Computed values

r²SCAN gives a S–Si defect pair (S_C–Si_C) in diamond (C) a (+1/+2) CTL above the VBM of 1.98 eV, a (0/+1) CTL above the VBM of 2.87 eV and an acceptor ionization energy (-1/0) of 4.33 eV.

HSE predicts that H at an interstitial site in BaZn(CO₃)F₂ [P6₃/m] has a (-1/+1) CTL above the VBM of 4.84 eV and a (-1/+1) CTL below the CBM of 2.31 eV.

HSE predicts that a Eu atom occupying a Zr lattice site in ordered Zr₀.₇₅Ti₀.₂₅O₂ [I-42m] (position 2a, x/a = 0, y/b = 0, z/c = 0) (remark: further charges may be stable) has a (-2/-1) CTL above the VBM of 4.43 eV and a (-2/-1) CTL below the CBM of 0.70 eV.

r²SCAN with HSE06 band edges predicts that Be on the Ge site in BeZnGe₂As₄ [I-42m] (remark: further charges may be stable) has an acceptor ionization energy (-1/0) of 0.02 eV, a (-1/0) CTL below the CBM of 0.44 eV, a (-2/-1) CTL above the VBM of 0.10 eV and a (-2/-1) CTL below the CBM of 0.36 eV.

PBE0 predicts that an Y vacancy in C-type Y₂O₃ (remark: the host may rearrange around v_Y(+1)) has a (0/+1) CTL above the VBM of 1.29 eV.

HSE gives Ba on the La site in Ba₄La₃F₁₇ [P1] (position 1a, x/a = 0.34, y/b = 0.21, z/c = 0.91) (remark: further charges may be stable) an acceptor ionization energy (-1/0) of 1.08 eV and a (-1/0) CTL below the CBM of 7.20 eV.

HSE predicts that the Bi self-interstitial in Bi₂O₂(SeO₄) [Ccce] has a (+1/+3) CTL above the VBM of 2.48 eV and a (+1/+3) CTL below the CBM of 1.05 eV.

r²SCAN with HSE06 band edges predicts that a F atom occupying a N lattice site in Si₂ON₂ [Cmc2₁] has a (0/+2) CTL above the VBM of 2.68 eV, a (0/+2) CTL below the CBM of 3.93 eV, an acceptor ionization energy (-1/0) of 4.43 eV, a (-1/0) CTL below the CBM of 2.18 eV, a (-2/-1) CTL above the VBM of 4.75 eV and a (-2/-1) CTL below the CBM of 1.86 eV.

HSE gives an As vacancy in Mg₂SnSiAs₄ [I-4] a (0/+1) CTL above the VBM of 0.88 eV, a donor ionization energy (0/+1) of 1.01 eV, an acceptor ionization energy (-1/0) of 1.10 eV and a (-1/0) CTL below the CBM of 0.79 eV.

r²SCAN with HSE06 band edges predicts that a Bi vacancy in Bi₁₂GeO₂₀ [I23] (remark: further charges may be stable) has a (+1/+2) CTL above the VBM of 0.63 eV, a (+1/+2) CTL below the CBM of 2.99 eV, a (-3/+1) CTL above the VBM of 1.20 eV and a (-3/+1) CTL below the CBM of 2.43 eV.

r²SCAN+rVV10 with HSE06 band edges predicts that a F atom occupying a S lattice site in Bi₂OS₂ [P4/nmm] (Wyckoff 2c, x = 0.25, y = 0.25, z = 0.81) has a (0/+1) CTL above the VBM of 1.28 eV and a donor ionization energy (0/+1) of 0.00 eV.

r²SCAN+rVV10 with HSE06 band edges predicts that a F atom occupying a Se lattice site in ordered CdSe₀.₅S₀.₅ [P3m1] has a (-1/+1) CTL above the VBM of 1.58 eV and a (-1/+1) CTL below the CBM of 0.15 eV.

r²SCAN predicts that a Cl–N defect pair (Cl_O–N_O) in baddeleyite (ZrO₂) (remark: the host may rearrange around Cl_O–N_O(+2)) has a (+2/+3) CTL above the VBM of 1.05 eV and a (0/+2) CTL above the VBM of 1.10 eV.

r²SCAN with HSE06 band edges predicts that interstitial H in chalcopyrite BeSnAs2 [I-42d] has a (-1/+1) CTL above the VBM of 0.83 eV and a (-1/+1) CTL below the CBM of 0.50 eV.

r²SCAN with HSE06 band edges predicts that the Zr self-interstitial in Y₄Zr₃O₁₂ [P-1] has a (0/+1) CTL above the VBM of 4.93 eV, a donor ionization energy (0/+1) of 0.90 eV, an acceptor ionization energy (-1/0) of 5.18 eV, a (-1/0) CTL below the CBM of 0.64 eV, a (-2/-1) CTL above the VBM of 5.76 eV and a (-2/-1) CTL below the CBM of 0.07 eV.

HSE gives a Ga atom occupying a Ti lattice site in LiTiF₅ [C2/c] (remark: further charges may be stable) a (0/+1) CTL above the VBM of 1.35 eV, a donor ionization energy (0/+1) of 5.02 eV, an acceptor ionization energy (-1/0) of 1.70 eV and a (-1/0) CTL below the CBM of 4.67 eV.

r²SCAN+rVV10 with HSE06 band edges gives Zn vacancy in Zn2SnSe4 [I-4] (site 2a at 0 0 0) (remark: further charges may be stable) a (-2/-1) CTL above the VBM of 0.93 eV and a (-2/-1) CTL below the CBM of 0.84 eV.

r²SCAN with HSE06 band edges gives N on O's site in La2ZnPdO6 [P21/c] (site 4e at 0.26 0.71 0.04) a (0/+1) CTL above the VBM of 1.34 eV, a donor ionization energy (0/+1) of 1.59 eV, an acceptor ionization energy (-1/0) of 2.01 eV and a (-1/0) CTL below the CBM of 0.93 eV.

HSE predicts that H at an interstitial site in ilmenite-type LiNbO₃ [R-3] (remark: further charges may be stable) has a (-1/+1) CTL above the VBM of 4.21 eV and a (-1/+1) CTL below the CBM of 1.28 eV.

DD-RSH-CAM predicts that interstitial H in Tb3Cu3Sb4 [I-43d] (remark: 4f levels left out) has a (0/+1) CTL above the VBM of 0.36 eV and a donor ionization energy (0/+1) of 0.00 eV.

DD-RSH-CAM gives As on the Te site in ZnInAsTe [R3m] an acceptor ionization energy (-1/0) of 0.04 eV and a (-1/0) CTL below the CBM of 1.18 eV.

r²SCAN gives a N–H defect pair (N_O–Hᵢ) in β-Ga₂O₃ [C2/m] a (+2/+3) CTL above the VBM of -0.04 eV and a (0/+2) CTL above the VBM of 0.25 eV.

HSE predicts that a Mg atom occupying a Cu lattice site in Cu₂ZnGeTe₃S [Cm] has a (0/+1) CTL above the VBM of 0.46 eV and a donor ionization energy (0/+1) of 0.02 eV.

HSE gives N on Se's site in SrAl2Se4 [Cccm] (site 8l at 0.24 0.92 0) (remark: further charges may be stable) a (-1/+1) CTL above the VBM of 0.82 eV and a (-1/+1) CTL below the CBM of 3.28 eV.